Simulation summary

Calculations on an O atom (neighbours Ga at 1.87 Å (which has 4 O), Ga at 1.96 Å (5 O), Ga at 2.02 Å (6 O), In at 2.21 Å (6 O)) in amorphous InGaZnO4 (pristine structure from quench run 4) with r2SCAN ΔSCF (remark: not checked against measurements; a learned potential made the glass) yield an O 1s BE shift vs. mean O BE of the defect-free film of -0.12 eV.